Simulation summary

SrZn$_2$GaSi in Imm2 by DFT (r2SCAN) -> magnitude of the Ga quadrupole coupling constant 24.1 MHz, highest nuclear quadrupole resonance frequency of gallium 12.2 MHz, principal EFG component V$_{zz}$ at the Si site 1.11 ×10²¹ V/m², quadrupole asymmetry parameter for silicon 0.21
Ti$_5$Zn$_4$Ga in P4/mmm by DFT (r2SCAN) -> mean interband ε″ (800–2500 nm) 28